Computed values

formula, space group, case, theory, result
ordered W0.5Mo0.5S2, Pmmn, "two-dimensional crystal, 1-layer", r2SCAN+D3(BJ), mean NN distance 2.402 Å; vertical height h between the lowest and highest atoms 3.118 Å; length of lattice vector a 3.172 Å; unit-cell parameter b 5.496 Å
RbC2N3, -, "(100) film, about 9 Å thick, with As for the outermost N", PBEsol, mean NN distance 1.581 Å; vertical height h between the lowest and highest atoms 8.971 Å; nearest-neighbour distance from a substitution site to the rest of the slab 1.709 Å
LaAl2Ge2 (11-20) surface, P-3m1, thickness t = 6.5 Å, PBE, mean NN distance 2.664 Å; film thickness (nucleus to nucleus) 4.657 Å; smallest interatomic separation 2.549 Å
strontium pernitride (SrN2), I4/mmm, "(001)-oriented surface, thickness t = 12.6 Å", PBE, mean NN distance 1.657 Å; film thickness (nucleus to nucleus) 10.64 Å; smallest interatomic separation 1.255 Å
face-centered cubic palladium (001) surface, -, thickness t = 11.6 Å, PBEsol, mean NN distance 2.729 Å; film thickness (nucleus to nucleus) 9.626 Å; smallest interatomic separation 2.724 Å
CuTiO2 (11-20) surface, R-3m, thickness t = 4.4 Å, PBEsol, mean NN distance 1.874 Å; film thickness (nucleus to nucleus) 2.849 Å; smallest interatomic separation 1.791 Å
La2FeO2S2 (010) surface, C2/m, thickness t = 5.8 Å, PBEsol, mean NN distance 2.157 Å; film thickness (nucleus to nucleus) 4.070 Å; smallest interatomic separation 1.902 Å
germanium carbide (GeC), P6_3/mmc, "two-dimensional crystal, 1-layer", rev-vdW-DF2, mean NN distance 1.864 Å; vertical height h between the lowest and highest atoms 0.000 Å; length of lattice vector a 3.229 Å
Ca2Pd2Ge (100) surface, Fdd2, thickness t = 9.9 Å, PBEsol, mean NN distance 2.652 Å; film thickness (nucleus to nucleus) 8.966 Å; smallest interatomic separation 2.430 Å
nickel monosilicide (NiSi), Pmmn, "(010)-oriented surface, thickness t = 16.4 Å", r2SCAN, mean NN distance 2.313 Å; film thickness (nucleus to nucleus) 14.66 Å; smallest interatomic separation 2.253 Å
In2GaAl2P5 (010) surface, Cm, thickness t = 8.0 Å, PBE, mean NN distance 2.396 Å; film thickness (nucleus to nucleus) 6.668 Å; smallest interatomic separation 2.339 Å
rhombohedral arsenic (11-20) surface, -, thickness t = 13.3 Å, PBE, mean NN distance 2.456 Å; film thickness (nucleus to nucleus) 11.18 Å; smallest interatomic separation 2.394 Å
wurtzite indium mononitride (11-20) surface, P6_3mc, thickness t = 7.2 Å, PBE, mean NN distance 2.121 Å; film thickness (nucleus to nucleus) 5.454 Å; smallest interatomic separation 2.084 Å
Cd3S2Se (010) surface, Imm2, thickness t = 6.3 Å, r2SCAN, mean NN distance 2.509 Å; film thickness (nucleus to nucleus) 4.488 Å; smallest interatomic separation 2.470 Å
Sc5InN6 (010) surface, C2/m, thickness t = 14.5 Å, PBE, mean NN distance 2.168 Å; film thickness (nucleus to nucleus) 12.81 Å; smallest interatomic separation 2.121 Å
SrCaPBr, -, "slab model of the (110) surface, about 9 Å thick, orientation given in the ordered crystal's axes, with magnesium in place of the outermost calcium", PBEsol, mean NN distance 2.924 Å; vertical height h between the lowest and highest atoms 6.134 Å; nearest-neighbour distance from a substitution site to the rest of the slab 2.923 Å